DFT results

Task: estimate the r2SCAN+rVV10 result for Ca5Sn2Bi in I4/mcm.
Answer: largest atomic moment 0.05 μB and magnetisation 0.00 T

Q: What does r²SCAN give for Na3OsO4(OH)2 in P2_1/m, #11?
A: The largest atomic moment is 0.36 μB, the magnetisation is 0.00 T and the lead of parallel spins over the best other order is -3 meV per magnetic atom.

Q: What does r²SCAN give for FeCoP in Pnma, #62?
A: The largest atomic moment is 2.15 μB, the magnetisation is 0.78 T, the size of the spin polarisation at Fermi level is 42 % and the lead of parallel spins over the best other order is 32 meV per magnetic atom.

Task: estimate the r2SCAN+rVV10 result for Li2Gd2Sb2Se9 in Pbam, #55 (remark: the magnetic order is undecided).
Answer: largest atomic moment 7.00 μB, magnetisation 0.00 T and lead of parallel spins over the best other order -2 meV per magnetic atom

Q: What does r2SCANh give for PdAu8Sc7S16 in C2/m, #12?
A: The largest atomic moment is 0.42 μB, the magnetisation is 0.00 T and the lead of parallel spins over the best other order is -4 meV per magnetic atom.

Q: What does r2SCAN+U give for Mg3ZnV16O36 in P1 (remark: the magnetic order is undecided)?
A: The largest atomic moment is 0.72 μB and the magnetisation is 0.00 T.

Q: What does r²SCAN give for ZrFe15P64 in C2, #5?
A: The largest atomic moment is 0.39 μB, the magnetisation is 0.00 T and the lead of parallel spins over the best other order is -3.1 meV per magnetic atom.

Task: estimate the r²SCAN result for Bi12In3TiO28 in P1, #1 (remark: the magnetic order is undecided).
Answer: largest atomic moment 0.20 μB, magnetisation 0.00 T and lead of parallel spins over the best other order 0.0 meV per magnetic atom

Q: What does r2SCAN0 give for Ba7HoAl16O32 in P1, #1 (remark: 4f moments left out; the magnetic order is undecided)?
A: The largest atomic moment is 0.13 μB and the magnetisation is 0.01 T.

Task: estimate the r2SCAN+rVV10 result for Gd3AlO in Pm-3m, #221.
Answer: largest atomic moment 7.01 μB, magnetisation 0.00 T, size of the spin polarisation at Fermi level 0.00 % and lead of parallel spins over the best other order -19 meV per magnetic atom

Q: What does HSE06 give for Ba2MoO4 in I4/mmm?
A: The largest atomic moment is 0.97 μB, the magnetisation is 0.00 T and the lead of parallel spins over the best other order is -162 meV per magnetic atom.

Task: estimate the r²SCAN result for CuPdF4 in P21/c (remark: the magnetic order is undecided).
Answer: largest atomic moment 0.71 μB, magnetisation 0.15 T and lead of parallel spins over the best other order 1 meV per magnetic atom